Simulation summary

A Cr atom occupying a vanadium lattice site (Cr_{V}) in Zr2TiVC4 (No. 160) (substitution level 1/4) was studied in DFT-HSE06 (remark: doubtful: it includes the strain energy of another functional's geometry), where its ΔE_sub equals 1.42 eV.
Within TM, a S atom occupying a N lattice site (S_{N}) in ZnHfN2 (No. 122) (substitution level 1/16) (remark: doubtful: it includes the strain energy of another functional's geometry) is found to have a ΔE_sub of 1.07 eV.
Within DFT-PBEsol, a Li atom occupying a Cu lattice site (Li_{Cu}) in PdCu4Sb (No. 216) (substitution level 1/16) is found to have a ΔE_sub of -0.44 eV.
A Sn atom occupying an In lattice site (Sn_{In}) (site 2 of 2) in Ca9In3O2 (No. 164) (substitution level 1/6) was studied in MS1 (remark: doubtful: it includes the strain energy of another functional's geometry), where its ΔE_sub equals -0.86 eV.
A Bi atom occupying a Ta lattice site (Bi_{Ta}) in Ba4Ta2O9 (No. 176) (substitution level 1/4) was studied in DFT-PBEsol, where its ΔE_sub equals 7.64 eV.
A Sn atom occupying a Bi lattice site (Sn_{Bi}) in Sr3Bi2Se6 (No. 166) (substitution level 1/6) was studied in rVV10, where its ΔE_sub equals 0.41 eV.
Within BEEF-vdW, a Sb atom occupying a Sn lattice site (Sb_{Sn}) (site 2 of 2) in NbMoSn2S8 (No. 25) (substitution level 1/4) is found to have a ΔE_sub of 0.24 eV.
Within PET-OMat-S (machine-learned potential), Au substituting for Zn in Cu7Zn (Fm-3m) (1 in 4) is found to have a ΔE_sub of 0.26 eV.
A W atom occupying a Ta lattice site (W_{Ta}) (next to 5 As, 3 P and 3 Ta) in Ta3MoAs4P4 (No. 8) (substitution level 1/9) was studied in PET-OMat-S (machine-learned potential), where its ΔE_sub equals 0.79 eV.
A Br atom occupying a Se lattice site (Br_{Se}) (4-fold site) in CuSe (No. 63) (substitution level 1/18) was studied in DFT-r2SCAN, where its ΔE_sub equals 0.07 eV.
Te substituting for Se (site 2 of 3) in SnPSe3 (P21/c) (1 in 24) was studied in DFT-r2SCAN, where its ΔE_sub equals 0.44 eV.
Within DFT-r2SCAN, a S atom occupying a Se lattice site (S_{Se}) in ordered Mg0.25Hg0.75Se0.5Te0.5 (No. 35) (substitution level 1/8) is found to have a ΔE_sub of 0.01 eV.
Within PET-OMAD-S (machine-learned potential), Te substituting for As in In4PAsSb2 (Amm2) (1 in 4) is found to have a ΔE_sub of -0.26 eV.
Within DFT-r2SCAN, a Sn atom occupying a Sb lattice site (Sn_{Sb}) (6-fold site) in CaV3Sb4 (No. 69) (substitution level 1/16) is found to have a ΔE_sub of -0.15 eV.
Within DFT (LDA), a Pb atom occupying a Sn lattice site (Pb_{Sn}) in ordered Sn0.2Si0.8 (No. 44) (substitution level 1/10) (remark: doubtful: it includes the strain energy of another functional's geometry) is found to have a ΔE_sub of 0.79 eV.
Within r2SCAN+SOC, a Cd atom occupying a Cu lattice site (Cd_{Cu}) in RbCuTe3 (No. 15) (substitution level 1/6) (remark: doubtful: it includes the strain energy of another functional's geometry) is found to have a ΔE_sub of -0.51 eV.
A Zr atom occupying a Ca lattice site (Zr_{Ca}) (6-fold site) in Ca4IrO6 (No. 167) (substitution level 1/16) was studied in SevenNet-l3i5 (machine-learned potential), where its ΔE_sub equals -1.83 eV.
Within MS-B86bl, Zn substituting for Ga (site 2 of 3) in La2IrPt3Ga4 (C222) (1 in 12) (remark: doubtful: it includes the strain energy of another functional's geometry) is found to have a ΔE_sub of 0.59 eV.
Within DFT-HSE06, a C atom occupying a Si lattice site (C_{Si}) in stishovite (SiO2) (No. 136) (substitution level 1/16) is found to have a ΔE_sub of 9.01 eV.
Within DFT-PBEsol, a Zn atom occupying a Ge lattice site (Zn_{Ge}) in rhombohedral GeTe (substitution level 1/16) is found to have a ΔE_sub of 0.01 eV.
Within r2SCAN+SOC, an As atom occupying a Sb lattice site (As_{Sb}) in Ti6CSb (No. 148) (substitution level 1/4) (remark: doubtful: it includes the strain energy of another functional's geometry) is found to have a ΔE_sub of -0.32 eV.
Rh substituting for Co (11-fold site) in Co3Zn2Ge2 (R-3m) (1 in 12) was studied in DFT-HSE06, where its ΔE_sub equals -1.52 eV.
Within DFT-HSE06, an Ag atom occupying a Pd lattice site (Ag_{Pd}) (site 2 of 3) in Ba2Pd4As3Bi (No. 21) (substitution level 1/12) is found to have a ΔE_sub of 0.74 eV.
A P atom occupying a Se lattice site (P_{Se}) (next to 1 Hf and 2 Ta) in TiHf2TaSe8 (No. 12) (substitution level 1/24) was studied in r2SCAN+D3(BJ), where its ΔE_sub equals 0.97 eV.
Within DFT-PBEsol, Cu substituting for Pd in BaPdAg2Ga4 (R-3m) (1 in 4) is found to have a ΔE_sub of 1.17 eV.
Within DFT-r2SCAN, a Bi atom occupying a Sb lattice site (Bi_{Sb}) in Sc3Hf2Sb3 (No. 193) (substitution level 1/12) is found to have a ΔE_sub of 0.88 eV.
A Mo atom occupying a Zr lattice site (Mo_{Zr}) (8-fold site) in Zr5Si3N (No. 193) (substitution level 1/20) was studied in DFT-PBEsol, where its ΔE_sub equals 0.23 eV.
Within DFT-r2SCAN, a Mn atom occupying a Co lattice site (Mn_{Co}) in SrIrCoSi2 (No. 119) (substitution level 1/5) is found to have a ΔE_sub of 0.21 eV.
A Bi atom occupying a Sn lattice site (Bi_{Sn}) in Zr6PdSn2 (No. 157) (substitution level 1/6) was studied in DFT-PBEsol, where its ΔE_sub equals 0.31 eV.
Within N12, As substituting for Sn in GeSi2C2Sn (P63mc) (1 in 8) (remark: doubtful: it includes the strain energy of another functional's geometry) is found to have a ΔE_sub of 1.19 eV.
Ta substituting for Nb (site 1 of 2) in ZrNb2MoS8 (P3m1) (1 in 6) was studied in DFT-HSE06 (remark: doubtful: it includes the strain energy of another functional's geometry), where its ΔE_sub equals -0.02 eV.
A Ca atom occupying a Sr lattice site (Ca_{Sr}) in SrAgP (No. 194) (substitution level 1/18) was studied in PET-OMAD-S (machine-learned potential), where its ΔE_sub equals 0.11 eV.